{"formula": "MgBe2ZnSe2S2", "sg": "P2, No. 3", "xc": "r2SCAN", "static dielectric constant ε_0": 8.1}